Simulation summary

Stillinger-Weber (force field) run on tetragonal Hg5SeTe4 in I-4m2, No. 119 (remark: without LO-TO splitting) finished: top zone-centre optical mode = 201 1/cm
rVV10 run on triclinic C5H4N2O3Te2 in P-1, No. 2 (remark: doubtful: the cell isn't fully relaxed; without LO-TO splitting) finished: top zone-centre optical mode = 3503 1/cm
PET-OMat-S (machine-learned potential) run on rhombohedral Al2Mn6BC in R-3m, No. 166 (remark: without LO-TO splitting) finished: top zone-centre optical mode = 765 1/cm
SevenNet-l3i5 (machine-learned potential) run on Mg3Cu2O5 in Immm (remark: without LO-TO splitting) finished: top zone-centre optical mode = 782 1/cm
PET-OMat-S (machine-learned potential) run on hexagonal GaZn2Ni in P63/mmc, No. 194 (remark: without LO-TO splitting) finished: top zone-centre optical mode = 244 1/cm
PET-MAD-S 1.6 (machine-learned potential) run on hexagonal AlSn4C2Se in P-6m2, No. 187 (remark: without LO-TO splitting) finished: top zone-centre optical mode = 269 1/cm
MACE-MPA-0 (machine-learned potential) run on H4SnNI3 in R3 (remark: without LO-TO splitting) finished: top zone-centre optical mode = 3193 1/cm
PET-OMat-S (machine-learned potential) run on ZrSi5Ge6 in C222 (remark: without LO-TO splitting) finished: top zone-centre optical mode = 371 1/cm
PET-OMat-S (machine-learned potential) run on NiAg3InBi in P3m1 (remark: without LO-TO splitting) finished: top zone-centre optical mode = 153 1/cm
DFT-r2SCAN run on monoclinic NpNa5O6 in C2/m, No. 12 (remark: without LO-TO splitting) finished: top zone-centre optical mode = 685 1/cm
DFT-r2SCAN run on tetragonal Co4FeMn3 in P4/mmm, No. 123 (remark: without LO-TO splitting) finished: top zone-centre optical mode = 314 1/cm
SevenNet-l3i5 (machine-learned potential) run on Pb3In4O9 in R32 (remark: without LO-TO splitting) finished: top zone-centre optical mode = 614 1/cm
rev-vdW-DF2 run on trigonal IrSF in P3m1, No. 156 (remark: without LO-TO splitting) finished: top zone-centre optical mode = 462 1/cm
DFT-PBEsol run on monoclinic Sn5Zn2Hf4 in P2/m, No. 10 (remark: without LO-TO splitting) finished: top zone-centre optical mode = 208 1/cm
GFN1-xTB (tight binding) run on tetragonal SnSi7 in P-4m2, No. 115 (remark: without LO-TO splitting) finished: top zone-centre optical mode = 456 1/cm
DFT-PBEsol run on orthorhombic TaSn2FeO8 in Immm, No. 71 (remark: not the ground state; without LO-TO splitting) finished: top zone-centre optical mode = 786 1/cm
MACE-MPA-0 (machine-learned potential) run on orthorhombic Al8Ni2PtIrCo4 in Fmm2, No. 42 (remark: without LO-TO splitting) finished: top zone-centre optical mode = 371 1/cm
DFT (LDA) run on tetragonal Os2LaGe2 in I4/mmm, No. 139 (remark: without LO-TO splitting) finished: top zone-centre optical mode = 269 1/cm
EAM (force field) run on FeNiCu2 in I-4m2 (remark: without LO-TO splitting) finished: top zone-centre optical mode = 286 1/cm
PET-MAD-S 1.6 (machine-learned potential) run on tetragonal MoBaS4 in I41/a, No. 88 (remark: without LO-TO splitting) finished: top zone-centre optical mode = 496 1/cm
r2SCAN+D3(BJ) run on orthorhombic C2N2S3 in Pnma, No. 62 (remark: without LO-TO splitting) finished: top zone-centre optical mode = 2201 1/cm
SevenNet-0 (machine-learned potential) run on rhombohedral Sn3Pb4Se7 in R3m, No. 160 (remark: without LO-TO splitting) finished: top zone-centre optical mode = 148 1/cm
PET-OMat-S (machine-learned potential) run on Hg5CdS3Se3 in P3m1 (remark: without LO-TO splitting) finished: top zone-centre optical mode = 262 1/cm
DFT-HSE06 run on cubic GaZnAgPd in F-43m, No. 216 (remark: without LO-TO splitting) finished: top zone-centre optical mode = 156 1/cm